Simulation summary

r²SCAN+rVV10 predicts that a free-standing (110) film of 8 cation layers cut from cubic (Fm-3m) ZrO2 (with 2 H2O taken up on each face per 36 Å² cell) (remark: not checked against measurements) has a total energy of the corresponding bulk phase relative to the bulk m-phase (P21/c) of 138.1 meV per cation. HSE06 on r²SCAN+rVV10 geometries gives a free-standing HfO2 slab (parent phase: antipolar orthorhombic Pbca, orientation: (100), cation layers: 4) (indexed with a = 10.0 Å, b = 5.2 Å, c = 5.0 Å, no adsorbates) (remark: not checked against measurements) a total energy of the corresponding bulk phase relative to the bulk m-phase (P21/c) of 57.8 meV per cation.